At the DFT (PBEsol) level, S substituting for Cl in Ba3In2O5Cl2 (space group I4/mmm) (1 in 4) (remark: doubtful: the moment doesn't fit the electron count, so bands are partly filled on this k-mesh) shows a net spin magnetic moment per cell of 0.750 μB and a largest single-site spin moment (m_max) of 0.367 μB.
At the TM level, In substituting for Al (next to 9 Al and 3 Ni) in NiAl (space group P-3m1) (1 in 27) (remark: doubtful: the cells may be in different spin or electronic states, so their differences needn't come from the stated change) shows a net spin magnetic moment per cell of 8.78 μB.
According to PBEsol+SOC, substitutional Mg on the Si site (site 2 of 2) in silicon dioxide (space group P-1) (1 in 12) has a net spin magnetic moment per cell of 2 μB, a largest single-site spin moment (m_max) of 0.423 μB and a maximum magnitude of the site-projected orbital moment of 0.003 μB.
At the r2SCAN meta-GGA level, a neutral Li vacancy (site 6 of 6) in Li6CuB4O10 (space group P1) (42-atom cell) shows a net spin magnetic moment per cell of 1 μB and a largest single-site spin moment (m_max) of 0.673 μB.
According to r²SCAN+rVV10, substitutional Au on the vanadium site in MgVO3 (space group Cmcm) (16.7% Au) has a net spin magnetic moment per cell of 2 μB and a largest single-site spin moment (m_max) of 0.753 μB.
At the r²SCAN+D3(BJ) level, a neutral S vacancy (site 2 of 6) in Ti2Sn3S6Se4 (space group P3m1) (45-atom cell) (remark: doubtful: the moment doesn't fit the electron count, so bands are partly filled on this k-mesh) shows a net spin magnetic moment per cell of 1.675 μB and a largest single-site spin moment (m_max) of 0.542 μB.
According to DFT (PBEsol), Ni substituting for Fe in Rb3FeO3 (space group C2/m) (1 in 4) has a net spin magnetic moment per cell of 2 μB and a largest single-site spin moment (m_max) of 3.373 μB.
According to DFT-LDA, substitutional Br on the S site (site 8 of 10) in ordered Hf0.4Zr0.2Ti0.4S2 (space group P3m1) (1 in 30) (remark: doubtful) has a net spin magnetic moment per cell of 0.307 μB and a largest single-site spin moment (m_max) of 0.052 μB.
At the vdW-DF-cx level, a neutral K vacancy in K2GeF6 (space group P-3m1) (27-atom cell) shows a net spin magnetic moment per cell of 1 μB and a largest single-site spin moment (m_max) of 0.065 μB.
At the PBEsol+D3 level, substitutional Ga on the Cd site (site 2 of 3) in ordered Mg0.25Cd0.75Te (space group Cm) (1 in 12) (remark: doubtful: the moment doesn't fit the electron count, so bands are partly filled on this k-mesh) shows a net spin magnetic moment per cell of 0.613 μB and a largest single-site spin moment (m_max) of 0.146 μB.
According to r2SCAN meta-GGA, H substituting for O (site 1 of 4) in Gd3SbO7 (space group Cmcm) (1 in 28) (remark: doubtful) has a net spin magnetic moment per cell of 83.99 μB and a largest single-site spin moment (m_max) of 6.926 μB.
At the WC level, substitutional Mo on the Ge site in LT-TiPtGe (25% Mo) (remark: doubtful: the moment doesn't fit the electron count, so bands are partly filled on this k-mesh) shows a net spin magnetic moment per cell of 0.638 μB and a largest single-site spin moment (m_max) of 0.546 μB.